CdPb2SSe2 (Cmc21) was studied in GGA-PBEsol, where its enthalpy of formation equals -0.51 eV atom⁻¹.